DFT results

Ti substituting for Al at the (211) twin boundary in θ-CuAl2, one solute atom per 0.74 nm² / r2SCAN (remark: not checked against measurements) / solute binding energy at the most stable site relative to a substitutional site in bulk CuAl₂, negative if bound -0.57 eV